DFT results

TM gives YSiNO2 (space group Imma) an electron effective mass of 0.56 m_e.
DFT-PBEsol predicts that Sc2Se2Te (space group Immm) (remark: without LO-TO splitting) has a highest zone-center phonon of 253 cm-1.